Computed values

[dielectric-dependent range-separated hybrid r²SCAN] In on Sn's site in free-standing monolayer 1T-SnSe2 (remark: the defect holds the carrier little better than the perfect sheet does; such values missed their lab check): (2+/+) CTL above the VBM = 0.13 eV, (2+/+) CTL below the CBM = 2.23 eV, CTL (+2/+1) w.r.t. vacuum = -6.91 eV
[LC-ωPBE-D3(BJ)/SMD//B3LYP-D4] the aqueous cleavage of the Si-Sn bond of SiH3-SnH3 (a cluster model of SiGeSn) by F⁻, 3 further explicit waters, etchant at 1 mol/L, associative path (remark: this method missed its lab check): product-complex free energy at 25 °C, referenced to the free reactants = -5.9 kJ mol⁻¹
[rev-vdW-DF2] the reaction RhF6* + AlCl3* → RhF5* + AlCl3F* on Al/Rh-terminated RhAl(110) (remark: this method missed its lab check; only an estimate, as no saddle converged; the top lies below the separated reactants or products): reaction barrier referenced to the separately adsorbed reactants = -1.59 eV
[DFT (PBEsol)] Cu/Ru(0001) (single adatom, 3% biaxial tensile strain) (remark: not checked against measurements): lowest hopping diffusion barrier = 0.159 eV
[DFT (PBEsol)] antipolar Pbca phase of HfO2 with Al substituted on 6.25% of the cation sites and 1.56% of the O sites vacant for charge compensation, coherent with the (001) plane of the polar phase at -2% biaxial strain, in its own most stable orientation, one SQS supercell (Hf30Al2O63) (remark: not checked against measurements): total energy relative to the ferroelectric orthorhombic (Pca2_1) film = -22.2 meV per formula unit
[HSE06 hybrid DFT] O vacancy with added S near the amorphous HfO2/amorphous In2O3 interface, z = 0.6 Å into amorphous In2O3, with z = 0 at interface 1 (remark: one site in one model; this method missed its lab check): isotropic part of the 33S hyperfine tensor at the atom with the largest spin, charge state +3 = 45.8 MHz
[r2SCAN meta-GGA] reduced-density amorphous InGaZnO4 (ρ = 5.24 g cm⁻³), Ga atom (neighbours O at 1.80, 1.85, 1.88 and 1.97 Å; nearest metal Zn at 2.94 Å; 4.08 Å from the defect) at an O vacancy (charge +1; the missing O was bonded to 2 In, 1 Ga and 1 Zn; nearest metals Ga at 1.8 Å, Zn at 2.3 Å, In at 2.4 Å, In at 3.1 Å and Ga at 3.7 Å) (remark: a learned potential made the glass; this form is never the stable one in HSE06): site-projected s spin magnetisation (PAW sphere) = 0.005 electrons, p spin population ρp inside the atom's PAW sphere = 0.005 electrons, atomic d spin population ρd within the PAW radius = 0.002 electrons
[ωB97M-V//ωB97X-D3(BJ)] gas-phase dissociative ionization e⁻ + tBuCHO → CH3C(CH2)(CH3)CHO⁺ (rearranged) + H + 2 e⁻, parent molecule: 2,2-dimethylpropanal: minimum energy thermochemically required for the reaction at 0 K = 10.95 eV
[DFT (PBEsol)] Cl substituting for Al at the Σ5 (210)[001] symmetric tilt grain boundary in L1_2-Al3Sc, areal solute density 1/1.12 nm⁻² (remark: not checked against measurements): Rice-Wang change in work of separation per solute atom, solute left in its as-cleaved position (negative if embrittling) = -1.64 eV
[LC-ωPBE-D3(BJ)/SMD//B3LYP-D4] neutral hydrolysis of the Si-O bond in the silicon oxynitride cluster model SiF3-OSi(NH2)3 in water, associative reaction in pure water with 3 more waters included explicitly (remark: this method missed its lab check; a lower path may exist): ΔG‡ at 25 °C (maximum rise in G from the reactants or any prior minimum) = 60.3 kJ mol⁻¹, log10 k (Eyring, per bond, k in s⁻¹, 25 °C, pure water) = 2.2
[rev-vdW-DF2] Al(N(CH3)2)3I adsorbed on a (110)-oriented, aluminum-terminated Al3Ti substrate: d_min(Al_ads-Al_surf) = 3.11 Å, shortest adsorbate-to-substrate N–Al bond distance = 2.06 Å, maximum Al–N bond distance in the adsorbate = 2.03 Å, maximum C–N bond distance in the adsorbate = 1.50 Å, d_Al–I of the adsorbed species = 2.62 Å
[PBE0-D3(BJ)//ωB97X-D3(BJ)] the gas-phase dissociative ionization e⁻ + SnMe2(vinyl) → SnMe(vinyl)⁺ + CH3 + 2 e⁻ (remark: not checked against measurements): minimum energy thermochemically required for the reaction at 0 K = 9.21 eV
[r²SCAN+rVV10] one Y atom on a perfect, vacancy-free 1T-TiS2 ML sheet (freestanding), TS for passing through the sheet: distance from the sheet's mid-plane = 0.02 Å, QB(Y) = 1.80 e, Hirshfeld moment on Y = 0.01 μB, net spin moment = 1 μB, shortest Y–S distance d_min = 2.66 Å, shortest Y–Ti distance d_min = 2.74 Å
[DFT (PBEsol)] yttrium-doped GaN, rocksalt phase, doping level 8.33% of cation sites, relaxed lattice parameters and positions (zero stress), one Ga44Y4N48 SQS, no configurational averaging (remark: the same calculation in HSE06 missed its lab check): theoretical band gap Eg (counting any defect levels) = 0.6 eV
[r²SCAN+rVV10//rev-vdW-DF2] Ru(chd)(CO)3 adsorbed on Ru/Si-terminated CsCl-type RuSi(110) precovered with 12.9 Si per nm², 1.7 nm² cell, chd: 1,3-cyclohexadiene (remark: the same calculation in rev-vdW-DF2 missed its lab check on clean surfaces): binding energy to the surface (negative if bound) = -0.77 eV, change in adsorption energy relative to the clean surface (positive = weaker binding) = -0.02 eV
[a collision-limit estimate on PBE0-D3(BJ)] gas-phase reaction CrO2 → CrO + O (remark: not checked against measurements): upper-bound log10 k(p→∞) at 200 °C, with k in s⁻¹ = -36.3, upper-bound log10 k(p→∞) at 300 °C, with k in s⁻¹ = -27.0, upper-bound log10 k(p→∞) at 400 °C, with k in s⁻¹ = -20.5